Computed values

theta-Al2O3 (C2/m), Hf on Al's site next to interstitial H, charge +1, spin 1/2, on the Al site with 6 O at a mean 1.93 Å, about Cs symmetry, nucleus: Al with 6 O at 1.82 to 2.02 Å, 4.09 Å from the atom with the most spin, mean of 2 alike; DD-PBE0 on HSE06 geometries (remark: this charge is never the stable one); ²⁷Al CQ -4.63 MHz; spin density integrated over the atom's Voronoi cell 0.008 electrons
wurtzite AlN (P63mc), Mg on Al's site next to Mg on Al's site, charge -1, spin 1/2, about Cs symmetry, nucleus: Al with 4 N at 1.86 to 1.89 Å, 1.86 Å from the atom with the most spin, mean of 2 alike; r²SCAN on HSE06 geometries; ²⁷Al CQ 2.94 MHz; spin density integrated over the atom's Voronoi cell -0.004 electrons